Within r2SCAN+rVV10, a (010)-oriented In₂Ni₂Ca surface in No. 12 (6.0 Å thick film) is found to have a vacuum work function of 3.80 eV.
Within DFT-HSE06, the (100) surface of Zr2AgAl2 in P4/mbm (9.9 Å film) is found to have a vacuum work function of 3.80 eV.
Within DFT-HSE06, a (010)-oriented Mo₃Hf₂Si₄ surface in No. 14 (13.4 Å thick film) is found to have a vacuum work function of 3.73 eV.
a (110)-oriented Al₅Ni₄Ti surface in No. 123 (4.0 Å thick film) was studied in r2SCAN+rVV10, where its vacuum work function equals 4.67 eV.
a (110)-oriented ZnAuPdMg surface in No. 216 (11.1 Å thick film) was studied in rMS-RPBEl, where its vacuum work function equals 4.22 eV.
Within optB88-vdW, a (110)-oriented Al₅Ir₄Nb surface in No. 123 (4.2 Å thick film) is found to have a vacuum work function of 5.08 eV.
a (001)-oriented VTaB₃ surface in No. 63 (9.1 Å thick film) was studied in DFT-HSE06, where its vacuum work function equals 4.59 eV.
a (101̄0)-oriented Cu₂PtSc₄Mg surface in No. 166 (5.4 Å thick film) was studied in r2SCAN+D3(BJ)-ATM, where its vacuum work function equals 3.35 eV.
a (101)-oriented AlPt₅ surface in No. 123 (10.8 Å thick film) was studied in r2SCAN+rVV10+SOC, where its vacuum work function equals 5.32 eV.
The (001) surface of Ca3Pd4Bi2 in C2/m (8.9 Å film) was studied in DFT-PBEsol, where its vacuum work function equals 2.81 eV.
a (0001)-oriented Zn₂IrGe surface in No. 194 (4.1 Å thick film) was studied in LDA+SOC (remark: doubtful), where its vacuum work function equals 3.92 eV.
The (110) surface of VRuIrGa in F-43m (6.4 Å film) was studied in BEEF-vdW, where its vacuum work function equals 4.89 eV.
Within DFT-HSE06, a (112̄0)-oriented Ga₆PdPtBa₂ surface in No. 166 (6.5 Å thick film) is found to have a vacuum work function of 3.57 eV.
Within DFT-HSE06, a (010)-oriented Mo₃Nb₂Ta surface in No. 38 (4.8 Å thick film) is found to have a vacuum work function of 3.68 eV.
Within DFT-r2SCAN, a (100)-oriented InPt₂Mg surface in No. 139 (10.4 Å thick film) is found to have a vacuum work function of 4.17 eV.
A (010) film of Fe2Zr3Si4 (about 8 Å thick (on the ordered crystal's own axes)) was studied in DFT-r2SCAN (remark: doubtful), where its vacuum work function equals 4.27 eV.
Within DFT-HSE06, a (101)-cut slab of Ir₂Ti₂Mg (film thickness ~11 Å, plane indexed on the ordered lattice, Ru replacing the outermost Ir atoms) is found to have a vacuum work function of 3.67 eV.
Within DFT-r2SCAN, a (100)-oriented Zn₃AuSr surface in No. 107 (8.5 Å thick film) is found to have a vacuum work function of 3.37 eV.
a (112̄0)-oriented NiAs-type TiSe surface in No. 194 (6.7 Å thick film) was studied in DFT-r2SCAN, where its vacuum work function equals 4.02 eV.
a (100)-oriented Zn₂WTi₅ surface in No. 139 (11.3 Å thick film) was studied in HISS, where its vacuum work function equals 4.42 eV.
The (101) surface of Ba5CaMg4 in P4/mmm (12.7 Å film) was studied in DFT-PBEsol, where its vacuum work function equals 2.72 eV.
Within BEEF-vdW, the (0001) surface of Ti3W4 in R-3m (12.7 Å film) is found to have a vacuum work function of 4.71 eV.
A neutral Se vacancy (site 1 of 3) in a sheet of Zr₂Se₃Te (36 atoms/cell) was studied in DFT-PBEsol (remark: doubtful), where its vacuum work function equals 4.83 eV.
Within DFT-HSE06, a (010)-oriented Nb₂TaSc₃C₆ surface in No. 12 (9.5 Å thick film) is found to have a vacuum work function of 3.55 eV.
Within DFT-HSE06, a (0001)-cut slab of In₃Ir₂ (thickness ≈ 11 Å, Zn substituted for the outermost In) is found to have a vacuum work function of 4.14 eV.
The (101) surface of U3Si in I4/mcm (4.8 Å film) was studied in DFT-r2SCAN, where its vacuum work function equals 3.59 eV.
Within r2SCAN+D3(BJ)+SOC, a (010)-oriented SnNb₂Hf surface in No. 11 (5.4 Å thick film) is found to have a vacuum work function of 3.88 eV.
Within DFT-r2SCAN, a (112̄0)-oriented Ni₂ZrLaGe₂ surface in No. 164 (8.3 Å thick film) is found to have a vacuum work function of 3.89 eV.
Within optB88-vdW, a (001)-cut slab of In₂ZnSc (film thickness ca. 7 Å, {0001} surface in the underlying hexagonal setting, Mg substitution at the outermost In positions) is found to have a vacuum work function of 3.98 eV.
Within optPBE-vdW, a (110)-cut slab of Pd₃Ca₂ (roughly 9 angstroms thick) is found to have a vacuum work function of 3.78 eV.
Within DFT-r2SCAN, the (100) surface of TiNi4Cu3 in I4/mmm (5.5 Å film) is found to have a vacuum work function of 4.64 eV.
a (101̄0)-oriented Fe₃As surface in No. 194 (13.0 Å thick film) was studied in DFT-HSE06 (remark: doubtful), where its vacuum work function equals 4.52 eV.